Formula  Case  Functional  Result
gas-phase silylation reaction MoOF$_{4}$ + Si$_{2}$Cl$_{6}$ → MoO(SiCl$_{3}$)F$_{3}$ + SiCl$_{3}$F  -  ωB97X-D3(BJ)  Mo-F distance (reacting bond in the first reactant) 1.84 Å; Mo-F Mayer bond order (reacting bond in the first reactant) 0.90; Hirshfeld charge on the Mo in the first reactant 1.13 e; Si-Si distance (reacting bond in the second reactant) 2.31 Å; Si-Si Mayer bond order (reacting bond in the second reactant) 0.90; Hirshfeld charge on the Si at the reaction site in the second reactant 0.24 e
TS of the ligand exchange Mo(CH$_{3}$)$_{3}$F$_{3}$(g) + Al(CH$_{3}$)$_{3}$(g) → Mo(CH$_{3}$)$_{4}$F$_{2}$(g) + Al(CH$_{3}$)$_{2}$F(g)  step 2 of the 2-step singlet mechanism  ωB97X-D3(BJ)  Mo-F distance (bond that the reaction breaks) 2.45 Å; Mo-F Mayer bond order (bond that the reaction breaks) 0.21; Al-C distance (bond that the reaction breaks) 2.73 Å; Al-C Mayer bond order (bond that the reaction breaks) 0.13; Mo-C distance (bond that the reaction forms) 2.19 Å; Mo-C Mayer bond order (bond that the reaction forms) 1.05